{"compound": "trigonal CrTaSi3C5", "space_group": "P3m1, no. 156", "method": "r²SCAN", "formation energy [eV per atom]": -0.07}
{"compound": "tetragonal Tl5Hf4Sc", "space_group": "P4/mmm, no. 123", "method": "PET-OMat-S (machine-learned potential)", "formation energy [eV per atom]": 0.05}
{"compound": "CdScPdNi", "space_group": "P-43m", "method": "r²SCAN", "formation energy [eV per atom]": -0.47}
{"compound": "monoclinic Au4BSi", "space_group": "C2/m, no. 12", "method": "r2SCAN+rVV10", "remark": "doubtful: it includes the strain energy of another functional's geometry", "formation energy [eV per atom]": 0.35}
{"compound": "Ba2Ag2HfS5", "space_group": "C2/m", "method": "PET-MAD-S 1.6 (machine-learned potential)", "formation energy [eV per atom]": -1.63}
{"compound": "P3Se4", "space_group": "R-3m", "method": "optB86b-vdW", "remark": "doubtful: it includes the strain energy of another functional's geometry", "formation energy [eV per atom]": 0.13}
{"compound": "triclinic ScPS2Se2", "space_group": "P1, no. 1", "method": "GGA-PBEsol", "formation energy [eV per atom]": -0.77}
{"compound": "tetragonal YCuS2", "space_group": "P-4m2, no. 115", "method": "vdW-DF2", "formation energy [eV per atom]": -1.51}
{"compound": "hexagonal Ga2Cr", "space_group": "P6/mmm, no. 191", "method": "PET-OMat-S (machine-learned potential)", "formation energy [eV per atom]": 0.18}
{"compound": "tetragonal SnHgCuLiTe4", "space_group": "I-4, no. 82", "method": "GGA-PBEsol", "formation energy [eV per atom]": -0.29}
{"compound": "tetragonal Ga3Co2Ni", "space_group": "P4/mmm, no. 123", "method": "SevenNet-0 (machine-learned potential)", "remark": "doubtful: it relaxed to a cell whose proportions differ from the given one's by over 8%", "formation energy [eV per atom]": -0.33}
{"compound": "trigonal TiLiRbF6", "space_group": "P312, no. 149", "method": "GGA-PBEsol", "formation energy [eV per atom]": -3.28}
{"compound": "tetragonal ScY4Sb5", "space_group": "I4/m, no. 87", "method": "mBEEF", "remark": "doubtful: it includes the strain energy of another functional's geometry", "formation energy [eV per atom]": -1.23}
{"compound": "orthorhombic In3Ti5", "space_group": "Cmmm, no. 65", "method": "r2SCAN+SOC", "formation energy [eV per atom]": -0.19}
{"compound": "hexagonal yttrium monotelluride (YTe)", "space_group": "P-6m2, no. 187", "method": "r²SCAN", "formation energy [eV per atom]": -1.50}
{"compound": "orthorhombic Bi2SnBa2", "space_group": "Ibam, no. 72", "method": "GGA-PBEsol", "formation energy [eV per atom]": -0.64}
{"compound": "orthorhombic Al2Ta", "space_group": "Fddd, no. 70", "method": "AM05", "remark": "doubtful: it includes the strain energy of another functional's geometry", "formation energy [eV per atom]": -0.07}
{"compound": "cubic lithium hexafluoroplatinate(IV) (Li2PtF6)", "space_group": "Fm-3m, no. 225", "method": "rSCAN", "remark": "doubtful: it includes the strain energy of another functional's geometry", "formation energy [eV per atom]": -2.06}
{"compound": "tetragonal Sn3Ca4O10", "space_group": "I4/mmm, no. 139", "method": "r²SCAN", "formation energy [eV per atom]": -2.47}
{"compound": "Ca2AlBiO6", "space_group": "I4/m", "method": "RPA@r2SCAN", "formation energy [eV per atom]": -2.49}
{"compound": "tetragonal Al4Cu3La2Mg", "space_group": "P-4m2, no. 115", "method": "HSE", "formation energy [eV per atom]": -0.38}
{"compound": "HfTaGe", "space_group": "I4/mmm", "method": "MS2", "remark": "doubtful: it includes the strain energy of another functional's geometry", "formation energy [eV per atom]": -0.62}
{"compound": "monoclinic Al3Y2LaO9", "space_group": "Cm, no. 8", "method": "HSE", "formation energy [eV per atom]": -3.26}
{"compound": "CoSi2", "space_group": "C2/m", "method": "RPA@r2SCAN", "formation energy [eV per atom]": -0.19, "experiment": "CoSi2 (Fm-3m): formation enthalpy -100 kJ/mol"}
{"compound": "rhombohedral Al2Co3Nb3", "space_group": "R32, no. 155", "method": "MACE-MPA-0 (machine-learned potential)", "formation energy [eV per atom]": -0.17}
{"compound": "rhombohedral In7PAs6", "space_group": "R3m, no. 160", "method": "LDA", "remark": "doubtful: it includes the strain energy of another functional's geometry", "formation energy [eV per atom]": -0.19}
{"compound": "cubic Co7Mn", "space_group": "Fm-3m, no. 225", "method": "GGA-PBEsol", "formation energy [eV per atom]": 0.07}
{"compound": "SrCaPt6In4", "space_group": "P6/mmm", "method": "PBEsol+SOC", "remark": "doubtful: it includes the strain energy of another functional's geometry", "formation energy [eV per atom]": -0.59}
{"compound": "cubic Cu3Nb", "space_group": "Pm-3m, no. 221", "method": "LDA", "remark": "doubtful: it includes the strain energy of another functional's geometry", "formation energy [eV per atom]": 0.38}
{"compound": "HfSn3S6Se2", "space_group": "P3m1", "method": "SOGGA", "remark": "doubtful: it includes the strain energy of another functional's geometry", "formation energy [eV per atom]": -0.70}
{"compound": "WRhNiAg", "space_group": "P4mm", "method": "HSE", "remark": "doubtful: it includes the strain energy of another functional's geometry", "formation energy [eV per atom]": 0.42}
{"compound": "orthorhombic SnNiLa2", "space_group": "Pnma, no. 62", "method": "optB88-vdW", "remark": "doubtful: it includes the strain energy of another functional's geometry", "formation energy [eV per atom]": -0.59}